Crystal  Space group  Functional  Volume [A^3/atom]
Al9 Ir3 Mo4 Pt3 W5  P1, no. 1  PET-OMAD-S (machine-learned potential)  14.8